Hf$_{5}$Sb$_{4}$ (P6$_{3}$/mcm, hexagonal) by r2SCAN => volume 22 Å³ per atom